{"formula": "AlInGa2O6", "sg": "R3", "xc": "DFT-PBE", "enthalpy of mixing ΔH_mix from the R3 end members AlIn3O6 and AlGa3O6 [meV per atom]": 15.36}